DFT-PBE gives Sn$_{4}$Ge$_{8}$Se$_{3}$STe$_{8}$ in No. 156 a harmonic mean of the directional hole effective masses of 0.147 mₑ and an excess enthalpy over a mechanical mixture of P3m1 SnGe$_{2}$SeTe$_{2}$ and P3m1 SnGe$_{2}$STe$_{2}$ of 0.128 meV per atom. AM05 predicts that K$_{4}$HgAsP in No. 160 has a harmonic mean of the directional hole effective masses of 1.995 mₑ, a polycrystalline shear modulus in the Voigt-Reuss-Hill approximation of 9.10 GPa, an isotropic Young's modulus in the Voigt–Reuss–Hill (VRH) scheme of 23.29 GPa, an ω$_{max}$(Γ) of the simulation cell of 332.2 1/cm, an excess enthalpy over a mechanical mixture of R$\bar{3}$m K$_{4}$HgAs$_{2}$ and R$\bar{3}$m K$_{4}$HgP$_{2}$ of 0.932 meV per atom and a Poisson's ratio (Voigt–Reuss–Hill average) of 0.279. DFT-PBEsol gives YNbO$_{4}$ (yttrium niobate) in No. 4 a harmonic mean of the directional hole effective masses of 1.725 mₑ. DFT (r2SCAN) predicts that cubic antiperovskite trisodium oxybromide has a harmonic mean of the directional hole effective masses of 1.632 mₑ. DFT-PBEsol gives Al$_{2}$Ga$_{2}$CO$_{4}$ in No. 9 (remark: doubtful) a harmonic mean of the directional hole effective masses of 4.227 mₑ. DFT (LDA) predicts that ordered Sn$_{0.5}$Ge$_{0.5}$Se in No. 26 has a harmonic mean of the directional hole effective masses of 0.354 mₑ. DFT (r2SCAN) gives BaSrHfZrO$_{6}$ in No. 10 (remark: doubtful) a harmonic mean of the directional hole effective masses of 1.280 mₑ. DFT-PBEsol predicts that PbSnCl$_{4}$ in No. 31 (remark: doubtful) has a harmonic mean of the directional hole effective masses of 2.804 mₑ. PBE+U gives CrWMo$_{2}$O$_{12}$ in No. 1 (remark: doubtful) a harmonic mean of the directional hole effective masses of 1.813 mₑ. DFT-PBE predicts that Ge$_{2}$SnSi$_{3}$N$_{8}$ in No. 8 has a harmonic mean of the directional hole effective masses of 0.766 mₑ and an excess enthalpy over a mechanical mixture of R3m GeSi$_{2}$N$_{4}$ and R3m GeSn$_{2}$N$_{4}$ of 103.8 meV per atom. optB88-vdW gives β-V2O5 in P21/m a harmonic mean of the directional hole effective masses of 2.777 mₑ. DFT-PBE gives Zr$_{3}$Si$_{3}$N$_{8}$ in No. 5 a harmonic mean of the directional hole effective masses of 1.458 mₑ. RPBE predicts that Tl$_{3}$AsSe$_{3}$ (thallium arsenic selenide) in No. 160 has a harmonic mean of the directional hole effective masses of 0.305 mₑ. DFT-PBEsol predicts that RbKS$_{3}$ in No. 36 has a harmonic mean of the directional hole effective masses of 2.518 mₑ, a polycrystalline shear modulus in the Voigt-Reuss-Hill approximation of 9.98 GPa, an isotropic Young's modulus in the Voigt–Reuss–Hill (VRH) scheme of 25.18 GPa, a Poisson's ratio (Voigt–Reuss–Hill average) of 0.261, a speed of sound (longitudinal, polycrystalline) of 3.407 km s⁻¹ and a S-wave velocity of the polycrystalline material of 1.937 km s⁻¹. DFT-PBE predicts that K2AlInTe4 in I-42m has a harmonic mean of the directional hole effective masses of 0.612 mₑ, a polycrystalline shear modulus in the Voigt-Reuss-Hill approximation of 10.03 GPa, an isotropic Young's modulus in the Voigt–Reuss–Hill (VRH) scheme of 25.13 GPa, an ω$_{max}$(Γ) of the simulation cell of 290.8 1/cm, an excess enthalpy over a mechanical mixture of I4/mcm KInTe$_{2}$ and I4/mcm KAlTe$_{2}$ of 2.395 meV per atom and a Poisson's ratio (Voigt–Reuss–Hill average) of 0.253. optB88-vdW gives Mg$_{2}$GeSnN$_{4}$ in No. 7 a harmonic mean of the directional hole effective masses of 0.559 mₑ. DFT (LDA) predicts that a freestanding sheet of MgSn$_{2}$GeO$_{4}$ in No. 6 (2-layer) has a harmonic mean of the directional hole effective masses of 1.492 mₑ. DFT-PBEsol gives Ga$_{4}$Te$_{3}$SSe$_{2}$ in No. 1 a harmonic mean of the directional hole effective masses of 0.360 mₑ and an excess enthalpy over a mechanical mixture of Cc Ga$_{2}$S$_{2}$Se and Cc Ga$_{2}$Te$_{2}$Se of 11.38 meV per atom. DFT (r2SCAN) predicts that Sn$_{2}$GeW$_{3}$O$_{15}$ in No. 8 (remark: doubtful) has a harmonic mean of the directional hole effective masses of 3.817 mₑ. DFT-PBEsol predicts that ZnCdSn2O6 in Cm (remark: doubtful) has a harmonic mean of the directional hole effective masses of 2.239 mₑ. PBE+D3(BJ) predicts that Al$_{4}$PSbAs$_{2}$ in No. 6 has a harmonic mean of the directional hole effective masses of 0.356 mₑ, a polycrystalline shear modulus in the Voigt-Reuss-Hill approximation of 39.81 GPa, an isotropic Young's modulus in the Voigt–Reuss–Hill (VRH) scheme of 100.3 GPa, an ω$_{max}$(Γ) of the simulation cell of 407.6 1/cm, an excess enthalpy over a mechanical mixture of Pmm2 Al$_{4}$PAs$_{3}$ and Pmm2 Al$_{4}$PSb$_{3}$ of 17.42 meV per atom and a Poisson's ratio (Voigt–Reuss–Hill average) of 0.260. DFT (r2SCAN) gives BaSrHf2O6 in P4/mmm, No. 123 (remark: doubtful) a harmonic mean of the directional hole effective masses of 1.256 mₑ. PBE+rVV10L predicts that CdZnCl$_{2}$Br$_{2}$ in No. 8 has a harmonic mean of the directional hole effective masses of 1.097 mₑ. DFT-PBE predicts that ordered Ga$_{0.2}$Al$_{0.8}$P in No. 82 has a harmonic mean of the directional hole effective masses of 0.320 mₑ, a polycrystalline shear modulus in the Voigt-Reuss-Hill approximation of 47.84 GPa, an isotropic Young's modulus in the Voigt–Reuss–Hill (VRH) scheme of 120.0 GPa, a c$_{11}$ of 135.7 GPa and a c$_{12}$ of 49.30 GPa. optB88-vdW predicts that a sheet of HfPtS4 in P2/m (3 layers) (remark: doubtful: the cells may differ in a second way, such as a distortion that only some of them made, so their differences needn't come from the stated change) has a harmonic mean of the directional hole effective masses of 0.711 mₑ. DFT (r2SCAN) gives InAlGaSbAs2 in C2 a harmonic mean of the directional hole effective masses of 0.114 mₑ and an excess enthalpy over a mechanical mixture of Imm2 InAl$_{2}$SbAs$_{2}$ and Imm2 InGa$_{2}$SbAs$_{2}$ of 2.035 meV per atom. DFT-PBEsol predicts that Be3ZnO4 in Amm2 has a harmonic mean of the directional hole effective masses of 1.317 mₑ, a polycrystalline shear modulus in the Voigt-Reuss-Hill approximation of 80.62 GPa and an isotropic Young's modulus in the Voigt–Reuss–Hill (VRH) scheme of 210.1 GPa. DFT-PBE predicts that Pb$_{2}$MgMoO$_{6}$ in No. 87 (remark: doubtful) has a harmonic mean of the directional hole effective masses of 0.733 mₑ. DFT (LDA) predicts that Zn$_{6}$S$_{2}$Se$_{3}$Te in No. 6 has a harmonic mean of the directional hole effective masses of 0.234 mₑ. DFT (r2SCAN) gives MgP$_{2}$O$_{6}$ (magnesium metaphosphate) in No. 12 (remark: doubtful) a harmonic mean of the directional hole effective masses of 2.015 mₑ. PBE+D3(BJ) gives In3Se2S in Cm a harmonic mean of the directional hole effective masses of 0.177 mₑ. DFT-PBEsol predicts that Li$_{3}$AgCl$_{3}$Br in No. 107 has a harmonic mean of the directional hole effective masses of 1.323 mₑ.